crystal & space group & system & theory & remark & ΔE$_{sub}$ [eV] \\
\hline
Bi$_{2}$InO$_{6}$Sc & R3, no. 146 & Sn substitutional on Bi (Sn$_\text{Bi}$) (site 2 of 2), sublattice concentration 1/8 & r2SCAN+rVV10 & - & 0.45 \\
URu2Si2 & C2/m & Y substituting for U, 1 in 6 & HSE06 & doubtful: it includes the strain energy of another functional's geometry & -0.32 \\
Ta2NbN3 & P-6 & Hf substituting for Ta (3-fold site), 1 in 12 & PET-OMat-S (machine-learned potential) & - & -0.54 \\
HfPt$_{3}$Si$_{4}$Y$_{2}$ & P$\bar{4}$m2, no. 115 & Ni substitutional on Pt (Ni$_\text{Pt}$) (8-fold site), sublattice concentration 1/9 & r²SCAN & - & 1.47 \\